{"compound": "bare Mo(110) slab", "system": "surface Mo atom (bonded to 10 Mo, and to C of the adsorbate; level with the adsorbate-free surface's top heavy atom; one of 3 alike) beside the adsorbed product of the step ZnEt* → Zn* + Et* (earlier: ZnEt2 dissociates at its bond to Et), adsorbed at a surface density of 0.89 × 10¹⁴ per cm²", "method": "PBEsol ΔSCF on r2SCAN+rVV10 geometries", "remark": "its lab check passed, but had no case like this; the product may have lower forms", "Mo 3d5/2 core-level binding energy (CLBE, Fermi-level reference, aligned to one measured peak) [eV]": 227.73, "EB(Mo 3d5/2) − EB(substrate Mo 3d5/2) [eV]": -0.16}